DFT results

At the r2SCAN+U level, Re₂TcO₆ (space group P-31m, No. 162) shows a net magnetic moment of 0.00 μB/atom.
According to r2SCAN+rVV10, FeTiAsSe₂ (space group P6₃/mmc, No. 194) has a net magnetic moment of 0.38 μB/atom.
At the DFT-r2SCAN level, Ti₄CrC₅ (space group I4/m, No. 87) shows a net magnetic moment of 0.00 μB/atom.
At the r2SCAN+rVV10 level, FeInSe₃ (space group P3m1, No. 156) shows a net magnetic moment of 0.00 μB/atom.
At the r2SCAN+rVV10 level, SiAs₂Se₇ (space group P6₃mc, No. 186) shows a net magnetic moment of 0.00 μB/atom.
According to DFT-r2SCAN, K2ReCl2F4 (space group C2/m) has a net magnetic moment of 0.00 μB/atom.
According to r2SCAN+U+rVV10, MoSeF₇ (space group P3m1, No. 156) has a net magnetic moment of 0.00 μB/atom.
According to r2SCAN+U+rVV10, CoMoF₇ (space group P-1, No. 2) (remark: the magnetic order is undecided) has a net magnetic moment of 0.00 μB/atom.
According to DFT-r2SCAN, Mn3CoPd2 (space group P4/mmm) has a net magnetic moment of 2.34 μB/atom.
At the DFT-r2SCAN level, Na₂Ba₅Sr₁₀Si₃₂ (space group P1, No. 1) shows a net magnetic moment of 0.00 μB/atom.
According to DFT-r2SCAN, Ba₈Sc₂Cr₄Hf₅Ge₂V₂O₂₀ (space group P4/mmm, No. 123) (remark: the magnetic order is undecided) has a net magnetic moment of 0.15 μB/atom.
At the DFT-r2SCAN level, HfMoO₅ (space group Pnma, No. 62) shows a net magnetic moment of 0.00 μB/atom.
According to r2SCAN+U, Mn₂Au₂O₅ (space group C2, No. 5) has a net magnetic moment of 0.00 μB/atom.
At the r2SCAN+rVV10 level, NaIn₂Bi (space group Cmcm, No. 63) shows a net magnetic moment of 0.00 μB/atom.
At the r2SCAN+U level, TlFeO₂ (space group Ima2, No. 46) shows a net magnetic moment of 0.00 μB/atom.
According to DFT-r2SCAN, Lu2MoO6 (space group C2/c) has a net magnetic moment of 0.00 μB/atom.